DFT results

According to DFT (r2SCAN), a ZrAl3(101) slab (I4/mmm, #139) (D023 structure, 15.6 Å slab, with a stepped cut in a cell of 8.00 × 9.06 Å at 77°) has a work function (the lower of its 2 distinct values) of 4.0 eV and a work function (the higher of its 2 distinct values) of 4.2 eV.